hexagonal La2O3 in P-3m1, F on O's site next to Hf on La's site, charge -1, spin 1/2, on the O site with 6 La at a mean 2.73 Å, about C1 symmetry, nucleus: La with 7 O at 2.32 to 2.79 Å, 6.68 Å from the atom with the most spin; HSE06 (remark: the cell is far too small for this state; the isotropic part lacks core polarization); ¹³⁹La Fermi contact hyperfine coupling: 21.2 MHz; anisotropic HF constant b of ¹³⁹La (defined by A∥ = a + 2b): -0.32 MHz